Calculated properties

crystal  system  functional  remark  energy change on moving the solute from a substitutional site in bulk Cu to the segregation site [eV]
Bi solute atom in the Σ9 (114)/[1-10] symmetric tilt GB of face-centred cubic Cu  substituting for Cu 3.2 Å from the boundary plane, one solute atom per 1.08 nm²  r2SCAN  this method missed its lab check  -0.08
platinum at the coincidence-lattice interface of copper (111) with the nitrogen-terminated (0001) face of WC-type TaN  substituting for Cu 2.9 Å from the interface plane, one solute atom per 0.66 nm², matched at 4:3 surface cells, rotated by 30°, TaN strained by -0.6% and -0.6%  r2SCAN  not checked against measurements; an idealized interface, with no sites tried inside the TaN  0.09